DFT results

Within ωB97M-V//ωB97X-D3(BJ), the gas-phase dissociative electron attachment e⁻ + SiMe3(NMe2) → SiMe2(NMe2)⁻ + CH3 (remark: not checked against measurements) is found to have a thermochemical threshold energy at 0 K of 3.03 eV.
the gas-phase dissociative ionization e⁻ + Ga(vinyl)3 → Ga(vinyl)2 + C2H3⁺ + 2 e⁻ was studied in ωB97M-V//ωB97X-D3(BJ) (remark: not checked against measurements), where its thermochemical threshold energy at 0 K equals 12.10 eV.
the gas-phase dissociative ionization e⁻ + SnH2(NHMe2) → SnH2⁺ (as loosely held pieces) + HNMe2 + 2 e⁻ was studied in ωB97M-V//ωB97X-D3(BJ) (remark: not checked against measurements), where its thermochemical threshold energy at 0 K equals 8.74 eV.
Within B2GP-PLYP-D3(BJ)//ωB97X-D3(BJ), Cl-atom loss on electron ionization of gaseous LuCl2 (products: LuCl⁺ + Cl + 2 e⁻) (remark: not checked against measurements) is found to have a thermochemical threshold energy at 0 K of 11.40 eV.